Computed values

Within DFT (r2SCAN), polar orthorhombic Hf0.5Zr0.5O2 whose cation sites are 6.25% Gd and 3.12% Ce, with 1.56% of the O sites vacant to compensate (zero stress, single Zr15Hf14Gd2CeO63 SQS, homogeneous polarization switching via Pbcm, O ions crossing the cation planes) (remark: not checked against measurements) is found to have a switching barrier of 149.6 meV per formula unit, an energy of the reversed state relative to the start, with the dopants left in place of 19.1 meV per formula unit and a spontaneous polarization (half the charge switched along c) of 69.0 μC/cm².
a N2_i molecule in a-In-Ga-Zn-O at an In:Ga:Zn atomic ratio of 1:2:1 (site adjoining a void, optimized at q = 0 to molecular N2, one N with no M–N bond, the other with a 2.46 Å bond to Zn, ε_F at the CBM, chemical potential from N2 gas) was studied in DFT (r2SCAN) (remark: a learned potential made the glass; not checked against measurements; without dispersion; one site in one model), where its formation energy (charge 0) equals 0.49 eV.
Within DFT (r2SCAN), N_i in diamond (carbon) (charge +1, C2 but nearly C2v symmetry, atom: the defect's N, with 3 C as neighbours) is found to have a single-atom (Einstein) wavenumber (stiffest axis, with all other atoms held) of 1451 cm-1, a single-atom (Einstein) wavenumber (middle axis, with all other atoms held) of 1104 cm-1 and a single-atom (Einstein) wavenumber (softest axis, with all other atoms held) of 461 cm-1.
gaseous CoI(CO) (name: carbonyliodocobalt) was studied in r2SCAN-D4//ωB97X-D3(BJ) (remark: not checked against measurements; probably a little low, as the bonds to iodine come out too short), where its vertical electron affinity equals 1.74 eV and its anion vertical detachment energy equals 2.18 eV.
An ordered monolayer of the aminosilane C10H17NSi (O-H* + R-SiMe2(NMe2) → O-SiMe2R* + HNMe2, R = phenyl) on hydroxylated α-quartz SiO2(0001) (9.7 geminal silanols/nm²) (Γ = 2.44 molecules nm⁻², 2/cell) was studied in BEEF-vdW on rev-vdW-DF2 geometries (remark: this kind of calculation missed its lab check; such changes were mostly too negative), where its change in work function on coating (the step in the vacuum level, with no band bending) equals -0.99 eV.
thermal atomic layer deposition of TaSi2 from sequential pulses of Ta((CH3)3CN)(N(CH3)2)3 and SiH3CH3 on the Si-terminated TaSi2(10-12) surface (doses: 10 Pa for 2 s then 100 Pa for 10 s, with 5 s purges) was studied in a mean-field microkinetic model on optB88-vdW//rev-vdW-DF2 (worse than guessing on published processes) (remark: this model missed its lab check; growth from the precursor alone may be false; the model has no sink for the precursor's carbon, so any that stays limits growth; saturation is unsure, as dense layers rebuild the surface; no growth of TaSi2, with solid C favoured; that may be false, as this functional puts deposition too far uphill), where its net Si growth per cycle (200 °C) equals 0.00 atoms/nm² and its net Ta growth per cycle (200 °C) equals 0.00 atoms/nm².
HfCl4 adsorbed on Cl-covered m-HfO2(-111) (terminal: 2.3 nm⁻², bridging: 6.9 nm⁻²) (lateral cell area: 1.31 nm²) was studied in rev-vdW-DF2//r2SCAN+rVV10 (remark: not checked against measurements; includes the strain of a crowded layer), where its molecular adsorption energy (negative if bound) equals -0.44 eV.
the aqueous cleavage of the Si-Cl bond of Si(SiH3)3-Cl (a cluster model of silicon after a halogen's etch) by water (helped by HF) (3 further explicit waters, etchant at 1 mol/L, associative path) was studied in r2SCAN-D4/SMD//B3LYP-D4 (remark: this method missed its lab check; the vibrations don't confirm a saddle), where its Gibbs energy of the first transition state relative to the separated reactants (Si-O forms, 25 °C) equals 39.5 kJ/mol.
perovskite (SrTiO3)_8 containing 7 substitutional Sn at Ti positions (1 SQS cell, unstressed, sp. gr. P-1, a_pc ≤ b_pc ≤ c_pc, monodomain, 0 K, const. strain) was studied in DFT (PBEsol) (remark: the same calculation in r2SCAN+rVV10 missed its lab check; omits the quantum motion that keeps real SrTiO3 non-polar), where its mean static permittivity equals 22.3, its static permittivity along a equals 23.0, its static permittivity along b equals 22.4 and its static permittivity along c equals 21.5.
the reaction cyclo[CH(Si)CHCHCHCH]* → (Cp)* + Si* on Si-terminated C54-TiSi2(111) was studied in harmonic transition-state theory on r2SCAN+rVV10//rev-vdW-DF2 (remark: the same calculation in rev-vdW-DF2 missed its lab check on barriers; the surface itself rearranges), where its log10 of the forward rate constant in s⁻¹ (200 °C) equals 11.1, its log10 of the forward rate constant in s⁻¹ (300 °C) equals 11.7, its log10 of the forward rate constant in s⁻¹ (400 °C) equals 12.1 and its log10 of the backward rate constant in s⁻¹ (300 °C, per site at unit coverages) equals 9.1.
the gas-phase dissociative electron attachment e⁻ + TaF4(OSiMe3) → TaF3(OSiMe3) + F⁻ was studied in ωB97M-V//ωB97X-D3(BJ) (remark: not checked against measurements), where its thermochemical threshold energy at 0 K equals 2.77 eV.
Within r2SCAN with semicore states, an In atom (bonded to 6 O at 2.05 to 2.42 Å) in amorphous oxide of In and Zn in the atomic ratio 2:1 (melt-quench model no. 1, without defects) (remark: such values missed their lab check, which had only other elements; a learned potential made the glass) is found to have a quadrupole coupling C_Q of ¹¹⁵In of -344 MHz.